DFT results

With PET-OMat-S (machine-learned potential), we obtain for Zr4PdLi (P4/mmm) a C44 of 49.79 GPa, a Poisson's ratio (Hill) of 0.276, a polycrystalline longitudinal elastic wave velocity vl of 4.137 km s⁻¹, a polycrystalline shear wave velocity of 2.302 km s⁻¹ and a θD from the mean sound velocity of 277.6 K.
Calculations on Mg4AuCu (I422) with PET-MAD-S 1.6 (machine-learned potential) yield a C44 of 28.08 GPa and a Poisson's ratio (Hill) of 0.335.
With DFT-HSE06, we obtain for Sc2N (P-3m1) a C44 of 4.38 GPa.
Calculations on InSi2 (R-3m) with MACE-MPA-0 (machine-learned potential) yield a C44 of 2.17 GPa, a Poisson's ratio (Hill) of 0.369, a polycrystalline longitudinal elastic wave velocity vl of 3.523 km s⁻¹, a polycrystalline shear wave velocity of 1.607 km s⁻¹ and a θD from the mean sound velocity of 192.0 K.
With PET-MAD-S 1.6 (machine-learned potential), we obtain for CsLi2TaS4 (I-42m) a C44 of 6.54 GPa, a maximum phonon frequency at Γ (simulation cell) of 427.4 1/cm, a Poisson's ratio (Hill) of 0.339, a polycrystalline longitudinal elastic wave velocity vl of 3.275 km s⁻¹, a polycrystalline shear wave velocity of 1.615 km s⁻¹ and a θD from the mean sound velocity of 181.2 K.
With SevenNet-0 (machine-learned potential), we obtain for CdHg6S7 (R3m) a C44 of 6.90 GPa, a Poisson's ratio (Hill) of 0.412, a polycrystalline longitudinal elastic wave velocity vl of 2.901 km s⁻¹, a polycrystalline shear wave velocity of 1.121 km s⁻¹ and a θD from the mean sound velocity of 126.2 K.
With DFT-HSE06, we obtain for CoCu4Sn (F-43m) (remark: not the ground state) a C44 of 37.29 GPa, a Poisson's ratio (Hill) of 0.351, a polycrystalline longitudinal elastic wave velocity vl of 4.271 km s⁻¹, a polycrystalline shear wave velocity of 2.044 km s⁻¹ and a θD from the mean sound velocity of 284.1 K.
Calculations on La2Rh3Zn (R-3m) with PET-MAD-S 1.6 (machine-learned potential) yield a C44 of 21.94 GPa, a Poisson's ratio (Hill) of 0.363, a polycrystalline longitudinal elastic wave velocity vl of 4.012 km s⁻¹, a polycrystalline shear wave velocity of 1.861 km s⁻¹ and a θD from the mean sound velocity of 234.2 K.